First-principles data

crystal; symmetry; functional; result
orthorhombic Cd4TeSe3; Pmm2, orthorhombic; r²SCAN+rVV10; volume 29.9 Å³/atom
monoclinic Zr2CuSb3(001) surface; P21/m, monoclinic; r²SCAN+rVV10; work function 4.62 eV